Computed values

Task: estimate the PBE0-D3(BJ)/SMD//B3LYP-D4 with no outer waters and a literature proton hydration energy result for the acid dissociation [WO(C₄H₄O₆)(OH)₂(H₂O)] ⇌ [WO₂(C₄H₄O₆)(OH)]⁻ + H₂O + H⁺ in aqueous solution (ligand, in any protonation state: L-tartrate) (remark: the same calculation in ωB97M-V/SMD missed its lab check; the method's mean absolute error on like measurements is 4.1 log units).
Answer: ionisation constant pKa at 25 °C -0.5

Q: What does PBE0-D3(BJ)/SMD//B3LYP-D4 with 12 explicit outer waters give for the ionic dissociation of C₂H₅NO₂ in liquid H2O yielding C₂H₄NO₂⁻ + H⁺ (ligand, in any protonation state: glycinate) (remark: the method's mean absolute error on like measurements is 1.6 log units)?
A: The ionisation constant pKa at 25 °C is 8.1.